## Na1 O2 Ru1 (No. 12), bands: r2scan, kelvin: 600
r2SCAN+DMFT on the frontier bands at 600 K, paramagnetic results
screened local moment along a single axis in paramagnetic frontier-band DMFT: 1 μB

## RbMo2Br4Cl3 (C2), bands: r2scan, kelvin: 600
r2SCAN+DMFT on the frontier bands at 600 K, paramagnetic results
screened local moment along a single axis in paramagnetic frontier-band DMFT: 2.3 μB
instantaneous m_loc along one axis (DMFT, frontier bands): 2.44 μB